Q: What does LDA give for IrLi in P-6m2, no. 187?
A: The formation energy is -0.21 eV/atom.